{"compound": "amorphous InGaZnO4 of low density (4.75 g/cm³)", "system": "24 Ga atoms, defect-free, quenched sample 7", "method": "r2SCAN with semicore states", "remark": "such values missed their lab check; a learned potential made the glass", "mean size of the quadrupole coupling C_Q of ⁷¹Ga (over all) [MHz]": 18.4, "mean size of the quadrupole coupling C_Q of ⁷¹Ga (over the 18 bonded to 4 O) [MHz]": 19.0, "mean size of the quadrupole coupling C_Q of ⁷¹Ga (over the 6 bonded to 5 O) [MHz]": 16.7}
{"compound": "amorphous InGaZnO_x (In/Ga/Zn molar ratio 2/2/1)", "system": "28 Ga atoms, non-defective cell, melt-quench realization 3", "method": "r2SCAN", "remark": "such values missed their lab check; a learned potential made the glass", "mean size of the quadrupole coupling C_Q of ⁷¹Ga (over all) [MHz]": 17.0, "mean size of the quadrupole coupling C_Q of ⁷¹Ga (over the 18 bonded to 4 O) [MHz]": 17.9, "mean size of the quadrupole coupling C_Q of ⁷¹Ga (over the 10 bonded to 5 O) [MHz]": 15.5}
{"compound": "amorphous In-Ga mixed oxide with a molar In-to-Ga ratio of 3:1", "system": "18 Ga atoms, non-defective cell, melt-quench realization 2", "method": "r2SCAN", "remark": "such values missed their lab check; a learned potential made the glass", "mean size of the quadrupole coupling C_Q of ⁷¹Ga (over all) [MHz]": 15.4, "mean size of the quadrupole coupling C_Q of ⁷¹Ga (over the 12 bonded to 4 O) [MHz]": 16.4, "mean size of the quadrupole coupling C_Q of ⁷¹Ga (over the 6 bonded to 5 O) [MHz]": 13.5}
{"compound": "amorphous Ga-Zn mixed oxide with a molar Ga-to-Zn ratio of 1:5", "system": "12 Ga atoms, non-defective cell, melt-quench realization 2", "method": "HSE06 on r2SCAN geometries", "remark": "such values missed their lab check; a learned potential made the glass", "mean size of the quadrupole coupling C_Q of ⁷¹Ga (over all) [MHz]": 18.6}
{"compound": "amorphous InGaZnO_x (In/Ga/Zn molar ratio 1/2/1)", "system": "36 Ga atoms, non-defective cell, melt-quench realization 3", "method": "r2SCAN", "remark": "such values missed their lab check; a learned potential made the glass", "mean size of the quadrupole coupling C_Q of ⁷¹Ga (over all) [MHz]": 17.3, "mean size of the quadrupole coupling C_Q of ⁷¹Ga (over the 24 bonded to 4 O) [MHz]": 17.2, "mean size of the quadrupole coupling C_Q of ⁷¹Ga (over the 11 bonded to 5 O) [MHz]": 17.6}
{"compound": "amorphous In-Ga-Zn oxide (In:Ga:Zn = 3:2:1)", "system": "24 Ga atoms, defect-free, quenched sample 1", "method": "r2SCAN with semicore states", "remark": "such values missed their lab check; a learned potential made the glass", "mean size of the quadrupole coupling C_Q of ⁷¹Ga (over all) [MHz]": 18.3, "mean size of the quadrupole coupling C_Q of ⁷¹Ga (over the 16 bonded to 4 O) [MHz]": 19.8, "mean size of the quadrupole coupling C_Q of ⁷¹Ga (over the 8 bonded to 5 O) [MHz]": 15.3}
{"compound": "amorphous InGaZnO_x (In/Ga/Zn molar ratio 1/1/2)", "system": "18 Ga atoms, non-defective cell, melt-quench realization 1", "method": "HSE06 on r2SCAN geometries", "remark": "such values missed their lab check; a learned potential made the glass", "mean size of the quadrupole coupling C_Q of ⁷¹Ga (over all) [MHz]": 17.2, "mean size of the quadrupole coupling C_Q of ⁷¹Ga (over the 15 bonded to 4 O) [MHz]": 17.0, "mean size of the quadrupole coupling C_Q of ⁷¹Ga (over the 3 bonded to 5 O) [MHz]": 18.3}
{"compound": "amorphous InGaZnO_x (In/Ga/Zn molar ratio 1/1/4)", "system": "12 Ga atoms, non-defective cell, melt-quench realization 1", "method": "r2SCAN with semicore states", "remark": "such values missed their lab check; a learned potential made the glass", "mean size of the quadrupole coupling C_Q of ⁷¹Ga (over all) [MHz]": 17.0, "mean size of the quadrupole coupling C_Q of ⁷¹Ga (over the 11 bonded to 4 O) [MHz]": 16.4}